At the PBEsol ΔSCF on r²SCAN+rVV10 geometries level, an N atom (in C6H20N4Ta; bonded to 2 H and Ta; accepting an H bond from N) of the adsorbed product of the step N-Ta(NMe2)4* + NH3 → N-Ta(NH2)(NMe2)3* + HNMe2 (earlier: Ta(NMe2)5 binds at N-H and loses NMe2 as HNMe2) on β-Si₃N₄(0001) surface with 6.0 NH₂ and 6.0 NH groups per nm² (coverage = 0.67/nm2) (remark: its lab check passed, but had no case like this; the product may have lower forms) shows a N 1s BE (vs. E_vac of the adsorbate-free surface, one-point calibration to experiment) of 401.93 eV and a N 1s core-level shift with respect to the substrate line of 1.38 eV. At the harmonic transition-state theory on r²SCAN+rVV10//rev-vdW-DF2 level, the reaction Ti(N(CH3)2)* → Ti* + N(CH3)2* on Si/Ti-terminated Ti5Si3(0001) (remark: the same calculation in rev-vdW-DF2 missed its lab check on barriers; run without spin, with rev-vdW-DF2's change with spin added; the program warned about an electronic state) shows a log10(k_f/s⁻¹) at 200 °C of 4.8, a log10(k_f/s⁻¹) at 300 °C of 6.2, a log10(k_f/s⁻¹) at 400 °C of 7.2 and a log10 of the site-normalized backward rate constant in s⁻¹ at unit coverages, 300 °C of 6.3. According to PW6B95-D3(BJ)//ωB97X-D3(BJ), an intermediate in the gas-phase ligand-exchange reaction HfF₄ + AlCl₃ → HfClF₃ + AlCl₂F (spin multiplicity 1, containing both the breaking and the forming bonds) (remark: not checked against measurements) has a relative enthalpy ΔH at 298 K (isolated reactants taken as zero) of -130.6 kJ mol⁻¹. At the DD-PBE0 level, the fluorine-on-oxygen substitutional defect in amorphous indium-gallium-zinc oxide (In:Ga:Zn molar ratio of 5:1:3) (at an O site with original Zn–O bonds of 1.90 and 2.10 Å and In–O bonds of 2.11 and 2.15 Å, E_F at the CBM, referenced to ½F₂ and ½O₂) (remark: a learned potential made the glass; not checked against measurements; one site in one model) shows an E_form, charge state +1 of -0.92 eV and an E_form, charge state -1 of 1.25 eV. According to r²SCAN+rVV10, a vacuum-separated ZrO₂ (001) slab containing 8 cation planes and constructed from the tetragonal structure (space group P42/nmc) (3.6 x 3.6 x 5.2 Å reference cell for hkl, uncovered surfaces) (remark: not checked against measurements) has a mean cation–O bond length for 2-coordinate O at the surface of 2.03 Å and a mean cation–O bond length for 4-coordinate O at the surface of 2.25 Å. According to detailed balance with unit sticking on rev-vdW-DF2, C₂H₆(ads) on Mo(321) (remark: this method missed its lab check on binding energies) has a log10(k_d/s⁻¹) for desorption at 200 °C of 11.0, a log10(k_d/s⁻¹) for desorption at 300 °C of 11.6 and a log10(k_d/s⁻¹) for desorption at 400 °C of 11.9. At the RPBE//rev-vdW-DF2 level, Cl loss from SiCl₄* to give SiCl₃* and Cl* on the Si-terminated (112) facet of tetragonal-phase MoSi₂ already carrying 7.3 N adatoms per nm² (surface cell area 1.24 nm²) (remark: the layer has a lower arrangement that the search missed; the surface itself rearranges; may include a further rebuilding of the surface) shows a transition-state energy relative to the gas-phase reactant of 1.31 eV and a ΔE_TS relative to the clean surface (gas-phase reference for both) of -0.04 eV. According to r²SCAN+rVV10, a freestanding (111)-oriented HfO₂ thin film 8 cation layers thick, cut from the ferroelectric orthorhombic Pca2_1 phase (polar c axis, F⁻ adsorption on the positive face and F-for-O substitution on the negative face, 1 of each per 45 Å² surface cell) (remark: not checked against measurements) has a relaxation of the metal-layer spacing d_7,8 compared with the bulk crystal (first layer on the positive side of the polarization) of -0.4 %.